Calculated properties

We ran HSE on Pca2₁ HfO₂ with 12.5% V on cation sites and 6.25% N on anion sites (fully relaxed Hf₂₈V₄O₆₀N₄ supercell, one special quasi-random structure) (remark: not checked against measurements) and found that its lattice parameter a is 5.332 angstrom, its cell parameter b is 4.995 angstrom and its cell length c is 5.062 angstrom.
When cubic Ru (Fm3̄m, No. 225) (relaxed [100] tensile loading at a fixed hydrostatic pressure of 8 GPa, with the pressurized crystal as the stress and strain reference) is calculated with RPBE, the tensile stress (true) at 1% extension is 3.26 GPa, the tensile stress (true) at 2.5% extension is 8.02 GPa, the tensile stress (true) at 5% extension is 16.2 GPa and the tensile stress (true) at 7.5% extension is 24.0 GPa.
We ran DD-r2SCAN on the vacancy-Ga pair (V(Si)–Ga(Si)) in 4H-SiC (both defect sites at hexagonal (h) Si positions, net magnetization 2 μB in charge state -1 and 3 μB in charge state -2) (remark: the same atoms are lower as another defect; the spin is unsure; may be a broken-symmetry spin state; the pair isn't bound at some charges; such values missed their lab check) and found that its reorganisation energy λ for q = -1, starting at the q = -2 equilibrium geometry is 0.24 eV, its Huang–Rhys factor in charge state -1, starting from the geometry of charge state -2 is 3.5, its 1D effective phonon energy ħΩ, charge -1, -1/-2 CCD is 54 meV, its reorganisation energy λ for q = -2, starting at the q = -1 equilibrium geometry is 0.24 eV, its Huang–Rhys factor in charge state -2, starting from the geometry of charge state -1 is 3.5 and its 1D effective phonon energy ħΩ, charge -2, -1/-2 CCD is 53 meV.
When an O atom (bonded to 1 In and 2 Zn; to 2 In and 2 Zn without the defect; 2.34 Å from the defect) at interstitial H (charge -1; as a hydroxyl; nearest metals Ga at 2.4 Å, Zn at 2.5 Å, In at 2.6 Å, Zn at 2.8 Å and Zn at 2.8 Å) in In-Ga-Zn oxide (amorphous, 1:3:2 metal atomic ratio) is calculated with LAK on r2SCAN geometries (remark: such values missed their lab check; a learned potential made the glass; metals trap two of the electrons, and in HSE06 such forms are almost never as stable as charge +1), the ¹⁷O C_Q is 4.96 MHz.
When strontium- and zirconium-codoped wurtzite AlN, with 25% and 25% of cation sites occupied, respectively (stress-free, single Al₂₄Sr₁₂Zr₁₂N₄₈ special quasirandom structure, collective polarization reversal through the hexagonal-BN-like intermediate) is calculated with r2SCAN+rVV10 (remark: not checked against measurements), the switching barrier E_b is 191.0 meV per formula unit, the energy difference between the reversed and initial states at fixed dopant positions is 0.1 meV per formula unit and the spontaneous polarization P_s (half the switched charge along c) is 95.1 μC cm⁻².
We ran HSE06 on r2SCAN geometries on an O atom (of a hydroxyl; neighbours Ga at 1.99 Å (which has 5 O), Ga at 2.04 Å (6 O); H at 0.984 Å; 0.98 Å from the defect) at interstitial H (charge -1; as a hydroxyl; nearest metals Zn at 2.4 Å, Ga at 2.4 Å, Ga at 2.5 Å, Ga at 2.7 Å and In at 2.9 Å) in In-Ga-Zn oxide (amorphous, 3:2:1 metal atomic ratio) (remark: such values missed their lab check; a learned potential made the glass; metals trap two of the electrons, and in HSE06 such forms are almost never as stable as charge +1; includes a lasting rearrangement of the glass) and found that its ¹⁷O C_Q is -5.56 MHz and its EFG asymmetry parameter η is 0.51.
We ran r2SCAN+rVV10 on the etch step (*Si)2(*SiBr)SiBr + HF(g) → (*Si)2SiBrF + *SiHBr (HF breaking the Si-Si dimer bond) on Si(100)-2×1 with the dangling bond of every dimer atom saturated by one Br (cell area 1.18 nm²) and found that its r(Si–F) (newly formed bond, product) is 1.60 angstrom and its r(Si–H) (newly formed bond, product) is 1.51 angstrom.
When the band of the Hf-Cl stretch of Cl bonded to Hf (mixed with the motion of the slab's own bonds; 2 modes per cell) at the reacting site after the step HfCl4 → HfCl3* + Cl* on pristine (0001) facet of alpha-Al₂O₃ (1.4 nm² surface cell) is calculated with r2SCAN+rVV10 (remark: not checked against measurements; other bonds also changed, which the equation doesn't show; the product may have lower forms; less sure, as it couples to atoms that were held), the infrared intensity I_⊥ (per cell, field perpendicular to the surface plane) is 20 km/mol.
When O at an interstitial site in amorphous In-Ga-Zn oxide (In:Ga:Zn = 1:3:6 at. ratio) (site mean) is calculated with HSE (remark: a learned potential made the glass; not checked against measurements; it may sooner change its charge at most sites; a lower hop is often missed), the lowest single-hop barrier (charge 0, the O-O bond passes to another pair of O) is 1.44 eV.
When a Ga atom (bonded to 4 O; 3.80 Å from the defect) at an O vacancy holding one H (charge -1; as H on metal; the missing O was bonded to 1 In and 2 Zn; nearest metals Zn at 1.8 Å, Zn at 2.0 Å, In at 2.1 Å, In at 3.3 Å and Ga at 3.4 Å) in In-Ga-Zn oxide (amorphous, 3:1:2 metal atomic ratio) is calculated with r²SCAN (remark: not checked against measurements; a learned potential made the glass; it may ionize in a larger cell; metals trap two of the electrons, and in HSE06 such forms are almost never as stable as charge +1; without the cell's charged background, about 0.2 eV higher per unit of positive charge; with the core hole its sign may differ), the ΔE_B(Ga 1s, initial state) with respect to the pristine-film Ga average is 0.14 eV and the initial-state chemical shift of the Ga 1s XPS binding energy from the same atom's defect-free value is 0.02 eV.
We ran TASK on an O vacancy decorated with SH near the interface of amorphous SiO₂ on amorphous InGaZnO₄ (within non-crystalline InGaZnO₄, 1.3 Å from interface no. 1) (remark: one site in one model; shallow levels aren't counted; the passivant doesn't stay bonded at the defect; includes a wider rearrangement of the stack) and found that its stable charge state at the VBM of amorphous InGaZnO₄ is 5 e and its defect charge state with the Fermi level at the conduction band edge of amorphous InGaZnO₄ is 1 e.
We ran r2SCAN+rVV10 on rescaled r2SCAN geometries on one B atom captured by the Ru monovacancy in tetragonal RuO₂ (P4₂/mnm, No. 136) (relative to the defect-free crystal, B adjacent to 3 O, B₂H₆ as B source and H₂ as by-product, pure Ru as reservoir for the removed Ru) (remark: not checked against measurements; run without spin, though r2SCAN would give the crystal moments) and found that its energy of solution ΔE_sol (ZPE not included) is -1.03 eV and its energy of dissolution (r2SCAN ZPVE included) is -1.31 eV.
When the reaction Al(CH3)* → Al* + CH3* on Al-terminated D023-ZrAl3(110) is calculated with harmonic transition-state theory on optB88-vdW//rev-vdW-DF2 (remark: the same calculation in rev-vdW-DF2 missed its lab check on barriers), the log10 of the forward rate constant in s⁻¹ at 200 °C is 3.6, the log10 of the forward rate constant in s⁻¹ at 300 °C is 5.1, the log10 of the forward rate constant in s⁻¹ at 400 °C is 6.1 and the lg(k_rev/s⁻¹) at 300 °C, site-normalised, unit coverages is 6.1.
We ran r2SCAN+rVV10//rev-vdW-DF2 on the reaction Ti(N(CH3)2)3Cp(g) + 1/3 Si3H8(g) → TiSi(s) + 3 CH3NCH2(g) + 5/2 C2H4(g) + 1/3 H2(g) (remark: this method missed its lab check, putting depositions too far uphill) and found that its ΔE_rxn (electronic) is 4.45 eV, its free energy of reaction, ΔG_r, at 200 °C and a partial pressure of 1 bar for each gas is 0.87 eV, its free energy of reaction, ΔG_r, at 300 °C and a partial pressure of 1 bar for each gas is 0.18 eV and its free energy of reaction, ΔG_r, at 400 °C and a partial pressure of 1 bar for each gas is -0.51 eV.
We ran r²SCAN on C_i at the (101) twin boundary in TiSi₂ (C54) (solute coverage 1.24 nm⁻², axes a < b < c) (remark: not checked against measurements) and found that its ΔE_seg, most stable site, referenced to the like site in bulk TiSi₂ (negative for binding) is -1.05 eV.
We ran r²SCAN on a Ga atom (bonded to 4 O; 2.79 Å from the defect) at an O vacancy holding two H (charge +2; as one H on metal and a hydroxyl; the missing O was bonded to 3 Ga; nearest metals Ga at 1.8 Å, Ga at 2.3 Å, Ga at 2.7 Å, Ga at 3.0 Å and Ga at 3.0 Å) in a-InGaO (In:Ga = 1:2) (remark: not checked against measurements; a learned potential made the glass; without the cell's charged background, about 0.2 eV higher per unit of positive charge; with the core hole its sign may differ) and found that its ΔE_B(Ga 1s, initial state) with respect to the pristine-film Ga average is -0.12 eV and its initial-state chemical shift of the Ga 1s XPS binding energy from the same atom's defect-free value is 0.07 eV.
When the H-vacancy pair (Hᵢ–V(O)) in cubic Sc₂O₃ (defect charge of +1) is calculated with r²SCAN (remark: the H fills the vacancy), the ⟨q_Bader⟩ over 4 Sc atoms at 2.2 Å from the defect centre is 2.04 e, the Q_O (Bader, single atom at r = 2.6 Å from the defect centre) is -1.39 e, the ⟨q_Bader⟩ over 3 O atoms at 2.7 Å from the defect centre is -1.39 e, the Q_O (Bader, single atom at r = 2.8 Å from the defect centre) is -1.39 e, the ⟨q_Bader⟩ over 4 O atoms at 3.2 Å from the defect centre is -1.38 e and the ⟨q_Bader⟩ over 2 O atoms at 3.4 Å from the defect centre is -1.38 e.
We ran DD-PBE0 on HSE06 geometries on the Be-Be pair (Be(C)–Be(C)) in cubic C (Fd3̄m, No. 227) (charge +1, spin 1/2, about Cs symmetry, nucleus: C with 3 C at 1.50 to 1.57 Å and 1 Be at 1.60 Å, 4.06 Å from the atom with the most spin) and found that its ¹³C isotropic hyperfine parameter a_iso is 23.7 MHz, its dipolar ¹³C hyperfine coupling constant T (A∥ = a_iso + 2T) is 10.1 MHz and its site spin magnetisation (Voronoi-cell integration) is 0.073 electrons.
We ran harmonic transition-state theory on RPBE//rev-vdW-DF2 on SiH₂I₂* dissociation to SiH₂I* + I* on the (112) face of Si-terminated tetragonal WSi₂ carrying 9.6 CO per nm² (supercell area of 1.24 nm²) (remark: the surface itself rearranges; the layer rearranges into a lower form than its reference; an adsorbed state may be short-lived; the layer has a lower arrangement that the search missed; the barrier may be too high, as the path starts above the reactants' lowest state; counts from the reactant's rearranged layer; the top may be too high, as its layer is in a higher form than the reactant's; the search may have missed a lower arrangement of the layer; may include a further rebuilding of the surface; the layer is metastable; only an estimate, as no saddle converged) and found that its lg(k_rev/s⁻¹) at 300 °C, site-normalised, unit coverages is -10.2.
When a vacant P site at the In-core 30° Shockley partial dislocation in cubic InP (F4̄3m, No. 216) (Burgers vector 1/6⟨112⟩, line along ⟨110⟩, glide plane (111), core structure: glide set, with its core atoms paired along the line, one defect per 16.7 Å of line) is calculated with r²SCAN (remark: this method missed its lab check in Si; the core shifts or is rebuilt, so it depends on the defects' spacing), the binding energy to the dislocation in charge state 0 (positive = attractive) is 1.05 eV.
When gaseous AlMe(O2CH) (name: (formato)(methyl)aluminium) is calculated with binary-encounter-Bethe (BEB) theory on G0W0 levels//ωB97X-D3(BJ) (remark: this method missed its lab check), the total electron-impact ionization cross section at the peak is 11.2 Å².
When an N atom (in C2H6N; bonded to 2 C, and to 2 Ga of the surface) of the adsorbed product of the step Hf(NMe2)4 → Hf(NMe2)3* + NMe2* on clean β-Ga₂O₃(010) slab (adsorbed at a surface density of 0.73 × 10¹⁴ per cm²) is calculated with r2SCAN ΔSCF on r2SCAN+rVV10 geometries (remark: not checked against measurements; the surface is metastable, as it has a lower form; the product may have lower forms), the N 1s core-electron binding energy shift (ΔCEBE) relative to N coordinated by 2 C and one Hf in the free TDMAH molecule is 1.89 eV, the nitrogen 1s chemical shift (initial-state part, relative to nitrogen bonded to 2 C and Hf in TDMAH vapour) is 3.06 eV and the core-hole screening contribution to the N 1s core-level shift with respect to N bound to 2 C and Hf in gas-phase TDMAH is -1.17 eV.
When the band of the antisymmetric deformation of CH3 bonded to Si (6 modes per cell) at the reacting site after the step Hf-O-H* + SiMe3(NMe2) → Hf-O-SiMe3* + HNMe2 (earlier: HfCl4 binds at O-H and loses Cl as HCl, then H2O replaces the grafted group's Cl with OH, releasing HCl (three times)) on hydroxylated α-cristobalite SiO₂(101) (single silanols, 4.9 OH/nm²) (1.6 nm² surface cell) is calculated with r2SCAN+rVV10 (remark: such values missed their lab check in r2SCAN+rVV10; the product may have lower forms), the intensity-weighted harmonic frequency ΣI_iω_i/ΣI_i is 1448 cm^-1 and the ν̃_harm with H replaced by ²H is 1044 cm^-1.
When an O atom (bonded to 2 Ga and 1 Zn at 1.79 to 2.01 Å) in a-GaZnO (Ga:Zn = 2:1) (undefected host, quenched structure no. 7) is calculated with r²SCAN (remark: such values missed their lab check; a learned potential made the glass), the ¹⁷O C_Q is -4.41 MHz and the EFG asymmetry parameter η is 0.42.